When Cs-site Rb in orthorhombic cesium sodium phosphide (CsNa2P) (Pmmn) (1 in every 8 substituted) is calculated with r2SCAN meta-GGA, the unit cell dimension a is 4.969 Å, the unit cell dimension b is 6.950 Å, the c is 7.350 Å, the ⟨d⟩ from the doped site to its 16 NNs is 4.037 Å and the ΔV/V (per-atom volumes) is -0.727 %.
We ran r2SCAN meta-GGA on Si-site Sn in trigonal TiSi2 (titanium disilicide) (P3_212) (1 in every 18 substituted) and found that its unit cell dimension a is 4.751 Å, its c is 6.613 Å, its ⟨d⟩ from the doped site to its 10 NNs is 2.763 Å and its ΔV/V (per-atom volumes) is 2.780 %.
We ran r2SCAN meta-GGA on Rh-site Cu in cubic intermetallic Ti5Rh3 (Im-3m) (1 in every 12 substituted) and found that its unit cell dimension a is 6.204 Å, its ⟨d⟩ from the doped site to its 8 NNs is 2.684 Å and its ΔV/V (per-atom volumes) is -0.079 %.
When Zr4TiIn3 (I4/mmm) is calculated with r2SCAN meta-GGA, the unit cell dimension a is 4.375 Å, the c is 17.98 Å, the volumetric mass density is 7.306 g/cc, the mean nearest-neighbour distance is 3.091 Å and the shortest interatomic distance is 3.090 Å.
We ran r2SCAN meta-GGA on Cd-site Lu in rock salt cadmium sulfide (Fm-3m) (12.5% Lu-doped) and found that its unit cell dimension a is 5.482 Å, its ⟨d⟩ from the doped site to its 6 NNs is 2.720 Å and its ΔV/V (per-atom volumes) is 1.598 %.
We ran r2SCAN meta-GGA on tetragonal hafnium ruthenium platinum silicide (HfRuPtSi2) (I-4m2) and found that its unit cell dimension a is 3.948 Å and its c is 9.871 Å.
We ran r2SCAN meta-GGA on orthorhombic CdSeO4 (cadmium selenate) (Pmn2_1) and found that its unit cell dimension a is 6.620 Å, its unit cell dimension b is 4.954 Å, its c is 4.981 Å, its volumetric mass density is 5.192 g/cc, its mean nearest-neighbour distance is 1.753 Å and its shortest interatomic distance is 1.640 Å.
We ran r2SCAN meta-GGA on tetragonal Cs2MoCl4Br2 (I4/mmm) and found that its unit cell dimension a is 7.439 Å and its c is 10.71 Å.
When Si-site Sn in hexagonal barium gallium silicide (Ba5Ga5Si) (P-6m2) (1 in every 4 substituted) is calculated with r2SCAN meta-GGA, the unit cell dimension a is 5.938 Å, the c is 10.89 Å, the ⟨d⟩ from the doped site to its 5 NNs is 3.575 Å and the ΔV/V (per-atom volumes) is 1.001 %.
We ran r2SCAN meta-GGA on Cu-site Fe in rhombohedral intermetallic Mg3Y2Cu (R-3m) (1 in every 4 substituted) and found that its unit cell dimension a is 5.860 Å, its c is 14.17 Å, its ⟨d⟩ from the doped site to its 6 NNs is 2.938 Å and its ΔV/V (per-atom volumes) is 0.590 %.
We ran r2SCAN meta-GGA on orthorhombic CdZn3S3Se (Pmm2) and found that its unit cell dimension a is 3.930 Å, its unit cell dimension b is 3.931 Å and its c is 11.24 Å.
Experiment gives SrCu2O2 (I41/amd) a = 5.48 Å (single crystal, X-ray diffraction). We ran r2SCAN meta-GGA on tetragonal strontium copper oxide (SrCu2O2) (I4_1/amd) and found that its unit cell dimension a is 5.456 Å and its c is 9.843 Å.
When monoclinic Sn2GeSi3N8 (C2/m) is calculated with r2SCAN meta-GGA, the unit cell dimension a is 10.09 Å, the unit cell dimension b is 5.874 Å and the c is 5.846 Å.
When Zr-site Ta in monoclinic intermetallic YZr2Zn9 (C2/m) (1 in every 6 substituted) is calculated with r2SCAN meta-GGA, the unit cell dimension a is 9.055 Å, the unit cell dimension b is 5.225 Å, the c is 8.815 Å, the ⟨d⟩ from the doped site to its 16 NNs is 3.050 Å and the ΔV/V (per-atom volumes) is -1.153 %.
When Se substituting for P in ScZr2P (Cmcm) (1 in 6) is calculated with r2SCAN meta-GGA, the unit cell dimension a is 3.562 Å, the unit cell dimension b is 10.60 Å, the c is 8.580 Å, the ⟨d⟩ from the doped site to its 9 NNs is 2.849 Å and the ΔV/V (per-atom volumes) is 0.741 %.
When InGa4As5 (I-4m2) is calculated with HSE06 hybrid DFT, the unit cell dimension a is 4.076 Å, the c is 28.89 Å, the volumetric mass density is 5.317 g/cc, the mean nearest-neighbour distance is 2.484 Å and the shortest interatomic distance is 2.467 Å.